First-principles data

[MACE-MPA-0 (machine-learned potential)] Fe2Al3 (I4/mmm): elastic constant C44 = 136.5 GPa, ν (Hill average) = 0.231, polycrystalline longitudinal sound velocity = 7.300 km s⁻¹, isotropic aggregate VS = 4.319 km s⁻¹, Debye temperature from elastic constants = 618.9 K
[PET-MAD-S 1.6 (machine-learned potential)] Ga3Al4P6N (R3m): elastic constant C44 = 44.58 GPa, ν (Hill average) = 0.267, Vickers hardness HV from an empirical formula = 7.258 GPa, polycrystalline longitudinal sound velocity = 6.857 km s⁻¹, isotropic aggregate VS = 3.868 km s⁻¹, Debye temperature from elastic constants = 479.4 K
[SevenNet-l3i5 (machine-learned potential)] MnRhP (P-62m): elastic constant C44 = 16.38 GPa, ν (Hill average) = 0.418, polycrystalline longitudinal sound velocity = 5.426 km s⁻¹, isotropic aggregate VS = 2.035 km s⁻¹, Debye temperature from elastic constants = 294.6 K
[PET-OMat-S (machine-learned potential)] Mg2HgS2Te (I-4m2): elastic constant C44 = 19.65 GPa, ν (Hill average) = 0.349, polycrystalline longitudinal sound velocity = 3.875 km s⁻¹, isotropic aggregate VS = 1.866 km s⁻¹, Debye temperature from elastic constants = 206.2 K
[PET-MAD-S 1.6+D3(BJ) (machine-learned potential)] Ag2TeI6 (R-3): elastic constant C44 = 9.16 GPa, ν (Hill average) = 0.272
[PET-OMat-S (machine-learned potential)] Cu4RuAl5 (P4/mmm): elastic constant C44 = 82.96 GPa, ν (Hill average) = 0.325, polycrystalline longitudinal sound velocity = 5.755 km s⁻¹, isotropic aggregate VS = 2.929 km s⁻¹, Debye temperature from elastic constants = 412.2 K
[PET-OMAD-S+D3(BJ) (machine-learned potential)] HfSn3S6Se2 (P3m1): elastic constant C44 = 15.27 GPa, ν (Hill average) = 0.252
[MACE-MPA-0 (machine-learned potential)] MoMnCo6 (P-6m2): elastic constant C44 = 83.19 GPa, ν (Hill average) = 0.267, polycrystalline longitudinal sound velocity = 5.847 km s⁻¹, isotropic aggregate VS = 3.297 km s⁻¹, Debye temperature from elastic constants = 484.9 K